## (101̄0) Y₃Pt₂AgIn₃ surface (P6̄2m), slab thickness = 20.0 Å
HSE06 results
remark: doubtful
density of electronic states g(E) within roughly 0.2 eV on either side of the Fermi level: 0.429 states/eV per atom